Calculated properties

formula & system & functional & remark & result \\
\hline
the gas-phase reaction MgCp2(NHMe2) → MgCp2 + HNMe2 & - & PBE0-D3(BJ) & not checked against measurements & bond dissociation enthalpy (BDE) at 298 K 54.3 kJ/mol; reaction entropy ΔS_r (298 K, 1 bar) 152 J/(mol K) \\
Cl-loss channel forming RuF⁻ in DEA to gaseous RuFCl & - & CCSD(T)//ωB97X-D3(BJ) & not checked against measurements & 0 K thermochemical limit for the reaction 2.80 eV \\
H interstitial near the interface of pseudomorphic Al0.25Ga0.75N with GaN(0001) & 2.5 Å into the Al0.25Ga0.75N from interface 1, the Ga face, (0001), of GaN against Al0.25Ga0.75N, bonded to 1 Ga + 1 N at charge +1, bonded to 1 Al + 2 Ga at charge -1 & r2SCAN & one site in one model; shallow levels aren't counted; its depth differs with its charge & most stable defect charge state with the Fermi energy at the valence-band maximum of GaN 1 e; thermodynamically stable charge state at E_F = E_CBM in GaN -1 e \\
vacuum-separated ZrO2 (100) slab containing 8 cation planes and constructed from the tetragonal structure (space group P42/nmc) & top and bottom surfaces each with 2 H2O added per 37 Å², Miller indices of the 3.6 × 3.6 × 5.2 Å cell & LDA on r2SCAN+rVV10 geometries & the same calculation in r2SCAN+rVV10 missed its lab check; rough, as the bare film leaves this phase & adsorption energy per H2O relative to the bare film (negative if favorable) -1.625 eV \\
InAs (F-43m) with Ge on 3.7% of the As sites (6.6×10²⁰ cm⁻³) & periodic array of neutral dopants, at the undoped r2SCAN+rVV10 lattice, no spin-orbit coupling & r2SCAN & the same calculation in HSE06 missed its lab check & calculated bandgap shift upon doping, measured between the host-like band edges -0.061 eV \\
regular Si-Ge bond near the interface of SiO2 on Ge(001) & 0.2 Å into the amorphous SiO2 from interface 2, total charge 0, reaction: Si-Ge + H2 → Si-H + H-Ge & r2SCAN + transition-state theory with a kT/h prefactor & one path at one site in one model; not checked against measurements & log10 of the ZPE-corrected reverse rate constant in s⁻¹ at 125 °C -1.9; log10 of the ZPE-corrected reverse rate constant in s⁻¹ at 400 °C 4.4 \\
the aqueous reaction H2O + H6N2O2Si2 (SMILES O[Si]1(O)N[SiH2]N1) → Si(OH)3(NHSiH2NH2) & undissociated molecules at 1 mol/L in pure water, no explicit solvent & DLPNO-CCSD(T)/CBS//B3LYP-D4 plus ωB97M-V/SMD solvation & checked against only a few measurements & ΔG_rxn at 25 °C -89.7 kJ/mol \\
anatase TiO2 supercell of 8 formula units with 1 Ti replaced by Gd and 1 H added interstitially & most stable arrangement identified, P1 cell fully relaxed at 0 GPa, ideal anatase axis convention with a ≤ b & PBEsol & the same calculation in r2SCAN+rVV10 missed its lab check; the cell is polar, so this may be a frozen ferroelectric's response & frequency of the soft mode polarized along a 257 1/cm; frequency of the soft mode polarized along b 79 1/cm; frequency of the c-polarised soft phonon 301 1/cm; relative contribution of the soft mode to the lattice dielectric constant along a 0.13; soft-mode fraction of the ionic dielectric constant along b 0.49; fractional soft-mode contribution to ε_ion along c 0.11 \\